Compound; Space group; System; Functional; Incompressibility [GPa]
Sr4TeSe3; P4/mmm; -; DFT-PBEsol; 42
MgIn2GeO6; R-3, no. 148; -; SevenNet-l3i5 (machine-learned potential); 127
MoAs2 (molybdenum diarsenide); C2/m, no. 12; at 20 GPa; PET-OMAD-S (machine-learned potential); 242
AuAgSe4; P2/c; -; PET-OMAD-S (machine-learned potential); 42
Sc3Pd2Cu; P4/mmm; -; SG4; 113
Mg2YCu2; I4/mmm, no. 139; -; DFT-HSE06; 61
Y2Zr2Ag; I4/mmm, no. 139; -; DFT-PBEsol; 74
Ba2Ta2O7; C2/m, no. 12; -; DFT-PBEsol; 79
Mg2SiGeP4; I-4; -; PET-OMat-S (machine-learned potential); 67
LaYRhPd; Amm2, no. 38; -; DFT-PBEsol; 89
W2IrRh; P4/mmm, no. 123; -; DFT-PBEsol; 344
Sr4N2HBr; R-3m, no. 166; -; optB88-vdW; 45